Calculated properties

crystal & space group & case & method & remark & result \\
\hline
PdSe & P42/mmc & (110) surface, slab: large & RPBE & - & RPBE adsorption energy of H 0.26 eV; energy of adsorption of CO (GGA-RPBE) -0.65 eV; E$_{ads}$(H) − E$_{ads}$(CO) (RPBE) 0.91 eV \\
TeF6 & R-3 & (02-21) surface & r²SCAN+rVV10 & - & surface energy σ 0.13 J m-2 \\
Fe2Pt & C2/m & - & r2SCAN & - & magnetization M 2.18 μ_B/atom \\
La$_{5}$ON$_{4}$ & I4/m, #87 & - & r²SCAN+rVV10 & - & density 7.02 g/cm^3; decomposition energy (negative if stable) 1 meV/atom; cohesive energy of the solid 6.27 eV/atom; D(E$_{F}$) 0.18 per eV per atom \\
Heusler Ir$_{2}$MnAl & Fm-3m, #225 & - & r2SCAN & - & volume 13.7 A^3/atom \\
Ba$_{2}$Ti$_{13}$O$_{22}$ & Cc, #9 & - & r²SCAN+U & - & K$_{0}$ 156 GPa \\
BaZn$_{3}$Al$_{2}$ & Cmcm, #63 & - & r2SCAN & - & formation energy -0.23 eV/atom \\
Cu$_{2}$Mg$_{5}$Zn$_{10}$Te$_{16}$ & I-42m, #121 & - & r2SCAN & - & modulus of rigidity 20 GPa; E 53 GPa \\
Pd$_{7}$IrS$_{8}$ & P-4, #81 & - & r2SCAN & - & largest atomic magnetic moment 0.46 Bohr magnetons; magnetization 0.00 T; FM stabilisation energy against the most favourable competing order -38 meV per magnetic atom \\
WB$_{4}$ & R-3m, #166 & (10-17) facet & r²SCAN+rVV10 & - & electron work function 4.89 eV \\
SrLa$_{2}$W$_{2}$ReN$_{9}$ & P-1, #2 & - & r2SCAN & - & calculated energy gap 2.01 eV \\
Pt$_{2}$NiAl & P4/mmm, #123 & (111) facet & r2SCAN & on (111), with the saddle 0.27 eV below the gas & activation barrier E$_{a}$ for dissociative adsorption of H$_{2}$O(g) calculated with the r2SCAN functional 0.00 eV \\
Sc$_{4}$As$_{3}$Se & Cmmm, #65 & (010) facet & r2SCAN & - & E$_{ad}$ (intact NH$_{3}$, r2SCAN) -1.05 eV \\
CuSc$_{15}$O$_{24}$ & R-3, #148 & (0001) facet & r2SCAN & - & surface energy σ 1.17 J m-2 \\
GdLuFe$_{15}$Si$_{15}$O$_{48}$ & P1, #1 & - & r²SCAN+U & - & volume 11.3 A^3/atom \\
PaOI$_{3}$ & C2/m, #12 & (20-1) facet & r²SCAN+rVV10 & - & VBM depth below vacuum 6.37 eV \\
Ti$_{3}$PtAu$_{2}$BN$_{2}$ & P-3m1, #164 & - & r2SCAN & - & volume 12.2 A^3/atom \\
Cu$_{3}$VO$_{4}$ & C2/c, #15 & (31-2) facet, on: cation & r²SCAN+U & - & E$_{ads}$ (CO, metal/metalloid ion site) -1.41 eV; E$_{ads}$ (H$_{2}$O, metal/metalloid ion site) -1.09 eV; adsorption energy difference (CO minus H$_{2}$O) at a metal or metalloid cation site -0.32 eV \\
La$_{2}$AlGeO$_{6}$ & C2/m, #12 & - & r2SCAN & - & modulus of rigidity 67 GPa; E 177 GPa \\
Hf5S8 & C2/m & - & a learned potential, on a structure that the potential relaxed and DFT didn't & - & equilibrium volume V$_{0}$ from ML force field relaxation only (no DFT relaxation) 20.45 A^3/atom; energy of formation ΔE$_{f}$ from a machine-learned interatomic potential at the geometry optimized with that potential rather than DFT -1.758 eV/atom; MLIP energy above competing phases (MLIP-relaxed structure, no DFT relaxation) 38 meV/atom \\
Cu$_{2}$PtAl & I-4m2, #119 & - & r²SCAN+rVV10 & - & formation energy -0.50 eV/atom \\
ThCoGe$_{2}$ & Immm, #71 & - & r2SCAN & - & calculated energy gap 0.00 eV \\
Nb3C2S2 & P-3m1 & - & r2SCAN & - & magnetization M 0.00 μ_B/atom \\
RbLa$_{5}$O$_{5}$Te$_{3}$ & P4/nmm, #129 & - & r2SCAN & - & volume 24.0 A^3/atom \\
Y2C2Te & Cmcm & - & r²SCAN+rVV10 & - & formation energy -0.97 eV/atom \\
Co$_{3}$CuAl$_{4}$ & Im-3m, #229 & - & r2SCAN & - & volume 11.8 A^3/atom \\
Ti7MoN8 & Immm & - & r2SCAN & - & magnetization M 0.00 μ_B/atom \\
B-β CsSnI$_{3}$ & - & (100) facet & r²SCAN+rVV10 & - & surface energy σ 0.15 J m-2 \\
LuTiO3 & Cc & (010) surface & r2SCAN & on (010), with the saddle 0.30 eV below the gas & activation barrier E$_{a}$ for dissociative adsorption of NH$_{3}$(g) calculated with the r2SCAN functional 0.00 eV \\
Ba$_{2}$N & R-3m, #166 & - & r²SCAN+rVV10 & - & interlayer sliding barrier 0.13 meV/Å^2; sliding barrier ΔE$_{slide}$ (larger value if there are two inequivalent gaps) 0.13 meV/Å^2 \\
MnCo$_{2}$Al$_{4}$ & R-3m, #166 & - & r2SCAN & - & mean E$_{vac}$ for a set of vacancies 1.67 eV \\
Ga$_{2}$AlGe$_{3}$As$_{3}$O$_{18}$ & P312, #149 & (0001) facet, against: Si & band alignment (HSE06, as a correction to r²SCAN+rVV10) & - & electron barrier height Φ$_{e}$ from silicon calculated with the HSE06 hybrid functional -2.04 eV; HSE06 valence band offset E$_{v}$(Si) − E$_{v}$(material) 5.02 eV; HSE06 limiting injection barrier from Si -2.04 eV \\